Computed values

1. amorphous InGaZnO4, Zn atom (bonded to 4 O; to 5 O without the defect; 2.14 Å from the defect) at an O vacancy (charge +2; the missing O was bonded to 2 In and 1 Zn; nearest metals Zn at 2.1 Å, In at 2.2 Å, In at 2.4 Å, Ga at 3.1 Å and Ga at 3.4 Å): HSE06 on r2SCAN geometries (remark: such values missed their lab check; a learned potential made the glass; the sign means little, as η is near 1) ⁶⁷Zn quadrupolar coupling constant C_Q -21.7 MHz